Computed values

Crystal & Case & Method & Remark & Core-level Si 2p3/2 binding-energy shift (relative to Si bonded to H and 3 N in gaseous SiH(NMe2)3) [eV] & Initial-state part of the Si 2p3/2 shift (relative to Si bonded to H and 3 N in gaseous SiH(NMe2)3) [eV] & Final-state (screening) part of the Si 2p3/2 shift (relative to Si bonded to H and 3 N in gaseous SiH(NMe2)3) [eV] \\
\hline
(101)-oriented α-cristobalite SiO$_{2}$ with a single-silanol surface concentration of 4.9 × 10¹⁴ cm⁻² & Si atom (in C4H15HfN2O3Si; bonded to H, O and 2 N) of the adsorbed product of the step Hf-O-H* + SiH(NMe2)3 → Hf-O-SiH(NMe2)2* + HNMe2 (earlier: HfCl4 binds at O-H and loses Cl as HCl, then H2O replaces the grafted group's Cl with OH, releasing HCl (three times)), surface concentration Γ = 0.61 nm⁻² & r²SCAN ΔSCF on r²SCAN+rVV10 geometries & not checked against measurements; the product may have lower forms & 0.99 & 1.48 & -0.49 \\